First-principles data

H₂AlBr₅ in No. 1 by DD-r2SCANH → theoretical band gap 7.26 eV
Zr4GaSi in I422 by BEEF-vdW → volume 20.0 Å³/atom